Calculated properties

- SrScCu2 (P4/mmm): r²SCAN wavelength (dip in reflectance) 430 nm, reflectance (dip in reflectance) 37 %